{"compound": "bare Ir(111)", "system": "surface Ir atom (bonded to 9 Ir, and to Cl of the adsorbate; level with the adsorbate-free surface's top heavy atom; one of 6 alike) beside the adsorbed product of the step MoO2Cl* → MoO2* + Cl* (earlier: MoO2Cl2 dissociates at its bond to Cl), coverage 0.98 per nm²", "method": "r²SCAN on r²SCAN+rVV10 geometries", "remark": "the product may have lower forms", "Ir Bader charge (ground state) [e]": 0.08, "Bader charge on Ir in the core-hole state, including the charge of the hole [e]": -0.08, "highest minus lowest initial-state Ir 4f7/2 core-level shift (CLS) among like atoms [eV]": 0.10}